Simulation summary

La2PdCu3 [No. 25]; r2SCAN; electric field gradient (EFG) V_zz at palladium nuclei: 9.11 ×10²¹ V/m²; η_Q(Pd): 0.33; magnitude of C_Q(Pd): 145 MHz; frequency of the uppermost Pd NQR line: 42.7 MHz
BaTcO4Br [No. 12]; r2SCAN+rVV10; distance to the convex hull: 55 meV atom⁻¹; E_coh: 5.17 eV per atom; volumetric mass density: 3.89 g/cm^3
La2SnTe [C2/c]; r2SCAN+rVV10; number of 5p electrons per tin atom in filled states: 3.0; band center ε_5p − E_F of occupied Sn states: -0.95 eV; number of 5s electrons per tellurium atom in filled states: 1.6; band center ε_5s − E_F of occupied Te states: -11.49 eV; number of 5p electrons per tellurium atom in filled states: 4.4; band center ε_5p − E_F of occupied Te states: -3.22 eV
La3ScMg2 [No. 65]; r2SCAN; electric field gradient (EFG) V_zz at scandium nuclei: 1.87 ×10²¹ V/m²; η_Q(Sc): 0.18; magnitude of C_Q(Sc): 9.92 MHz; frequency of the uppermost Sc NQR line: 2.12 MHz
CuV2(P2O7)2 [P21/c]; r2SCAN+U; 300 K effective density of valence-band states N_V: 1.7e+20 per cm³; separation of the two highest valence bands in the VBM spin channel: 0.00 eV; energy separation between the spin-up and spin-down valence-band maxima: 1.36 eV
Ce2CoZrS5 [No. 36]; HSE06; calculated bandgap: 0.00 eV
Li2RaSe2 [No. 139]; r2SCAN shifted to the HSE06 gap; long-wavelength index of refraction: 2.23; optical dielectric constant: 4.96; index of refraction at 589 nm: 2.34; long-wavelength Δn: 0.008; birefringence value (Δn) at λ = 589 nm: 0.017; V-number: 15
Ag5AsSe4 [No. 1]; r2SCAN+rVV10; elastic modulus c11: 46.9 GPa; elastic modulus c12: 28.2 GPa; elastic modulus c13: 28.9 GPa; elastic modulus c22: 50.8 GPa; elastic modulus c23: 30.4 GPa; elastic modulus c33: 59.7 GPa
Y4RuIr [No. 15]; r2SCAN; unscreened Drude plasma frequency ħω_p: 2.12 eV; minimum unscreened ħω_p over polarizations: 1.67 eV; lowest bulk plasmon energy: 11.99 eV; opaque-surface solar absorptance α_sol: 46 %; fraction of daylight transmitted by a 10-nm-thick film: 26 %; hyperbolic window width: 0.00 eV
GaNpSn2Br8 [No. 10]; r2SCAN+U; magnetization: 0.11 T
LaNi4Pd [No. 65]; r2SCAN; unscreened plasma frequency: 3.91 eV; √⟨v_F²⟩: 3.36 ×10⁵ m/s; ρ_0λ product: 12.7 ×10⁻¹⁶ Ω m²; minimum plasma frequency: 3.36 eV; maximum plasma frequency: 4.35 eV; product of resistivity and electron mean free path along the most favourable axis: 10.4 ×10⁻¹⁶ Ω m²
CsAlGeO4 [No. 44]; r2SCAN; volume per atom: 17.2 Å3/atom
ScHf2Pd4Si4 [Immm]; r2SCAN; number of 3p electrons per silicon atom in filled states: 3.0; band center ε_3p − E_F of occupied Si states: -3.72 eV
ScZrMo2C3 [Cm]; r2SCAN; volume-normalised absorption cross-section of a small spherical particle in water over 400–700 nm: 14 μm²/μm³; volume-normalised absorption cross-section of a small spherical particle in water over 700–1350 nm: 5.6 μm²/μm³
Na3CuSb3 [No. 12]; r2SCAN+rVV10; unscreened plasma frequency: 2.66 eV; √⟨v_F²⟩: 5.52 ×10⁵ m/s; ρ_0λ product: 39.0 ×10⁻¹⁶ Ω m²; minimum plasma frequency: 1.89 eV; maximum plasma frequency: 3.51 eV; product of resistivity and electron mean free path along the most favourable axis: 23.0 ×10⁻¹⁶ Ω m²
Sc2Te [No. 71]; r2SCAN; average QTAIM charge of Sc: 0.83 e; average QTAIM charge of Te: -1.65 e
Cs4CdF6 [No. 167]; r2SCAN; average QTAIM charge of Cs: 0.90 e; average QTAIM charge of Cd: 1.44 e; average QTAIM charge of F: -0.84 e
Ca2Zn4Ga3Sn [No. 115]; r2SCAN; interband contribution to ε_2 at 0.5 eV: 29; interband contribution to ε_2 at 0.75 eV: 25; interband contribution to ε_2 at 1 eV: 17; interband contribution to ε_2 at 1.25 eV: 11; interband contribution to ε_2 at 1.5 eV: 17; interband contribution to ε_2 at 2 eV: 21
FrRbVSe3 [C2/m]; HSE06; magnitude of the largest V magnetic moment within atomic spheres: 0.81 Bohr magnetons
lithium tetrafluoroaurate [No. 15]; r2SCAN; dE_g/dP: -56.6 meV/GPa; calculated bandgap volume deformation potential α_V: 1.49 eV; calculated volume deformation potential of the minimum direct band gap: 1.69 eV; bulk modulus of elasticity: 26.4 GPa
SrRu4B4 [P42/n]; r2SCAN; N(E_F): 0.78 per eV per atom
Sr2AlGe2 [No. 12]; r2SCAN; volume-normalised absorption cross-section of a small spherical particle in water over 400–700 nm: 13 μm²/μm³; volume-normalised absorption cross-section of a small spherical particle in water over 700–1350 nm: 9.0 μm²/μm³
Li6Te2S [No. 139]; r2SCAN shifted to the HSE06 gap; long-wavelength index of refraction: 2.12; optical dielectric constant: 4.48; index of refraction at 589 nm: 2.21; long-wavelength Δn: 0.024; birefringence value (Δn) at λ = 589 nm: 0.030; V-number: 17
La2CoZnSb [No. 123]; r2SCAN+rVV10; product of resistivity and electron mean free path along the least favourable axis: 36.9 ×10⁻¹⁶ Ω m²